Calculated properties

Ti₂SnS₂Se₄ (P3m1, trigonal) | r2SCAN+D3(BJ) | ρ: 4.890 g/cm^3 | mean NN distance: 2.544 angstrom | lattice parameter a: 3.594 angstrom | cell parameter along the c axis: 18.05 angstrom | ⟨dNN⟩ (Ti site, 6-fold coordination): 2.535 angstrom